Crystal	Symmetry	Theory	Remark	Energy of mixing from MgScPd6 and MgScPt6 in the P4/mmm structure [meV/atom]
Mg2Pd3Pt9Sc2	No. 139	r²SCAN+SOC	doubtful: it includes the strain energy of another functional's geometry	-2.489